Computed values

According to PBEsol+D4, UO3 (1 0 0) (space group P212121) (13.0 Å film) has an EA of 4.98 eV. At the DFT (r2SCAN) level, CuAuCs2Se2 (0 1 0) (space group C2/m) (10.8 Å film) shows an EA of 0.77 eV. According to BEEF-vdW, VCsCl6 (1 1 0) (space group F-43m) (7.1 Å film) has an EA of 6.36 eV. According to DFT (r2SCAN), a (110)-oriented slab of BiAuSr2 (about 8 Å thick, with Sb for the outermost Bi) has an EA of 2.89 eV. At the DFT (r2SCAN) level, the (001) surface of ScAsSe (space group Pnma) (9.0 Å film) shows an EA of 4.56 eV. At the hybrid DFT (HSE06) level, a sheet of Pb2CdO2I2 shows an EA of 2.78 eV. According to optPBE-vdW, Al2O3 (0 1 0) (space group C2/c) (11.5 Å film) has an EA of 3.68 eV. Measurements on Al2O3 (phase not stated) find an electron affinity of 1.92 eV. According to r2SCAN+D3(BJ), a freestanding sheet of PdNa2Cl6 (space group R-3) (4 layers) has an EA of 6.24 eV. According to hybrid DFT (HSE06), trirutile V2WO6 (1 0 0) (9.3 Å film) (remark: doubtful: the run may have ended in a false, metastable or unconverged electronic or spin state) has an EA of 5.82 eV. At the HSE06+D3(BJ) level, a freestanding sheet of SnHfSSe3 (space group Pm) (2 layers) shows an EA of 6.06 eV. According to N12-SX, a neutral P vacancy in a sheet of AuPS2 (32-atom cell) (remark: doubtful) has an EA of 5.04 eV. At the DFT (PBEsol) level, TaScO4 (1 0 0) (space group Pmn21) (3.9 Å film) shows an EA of 2.83 eV. At the hybrid DFT (HSE06) level, AmI2 (0 0 1) (space group P21/c) (11.4 Å film) shows an EA of 2.24 eV. According to DFT-LDA, RbCl2F (0 1 0) (space group Cm) (11.5 Å film) has an EA of 3.65 eV. According to mBEEF, a (010)-oriented slab of ZrCaO3 (about 10 Å thick (on the ordered crystal's own axes), with Mg for the outermost Ca) has an EA of 2.41 eV. According to HSE12s, CsO (1 1 0) (space group Cmce) (13.3 Å film) has an EA of 0.72 eV.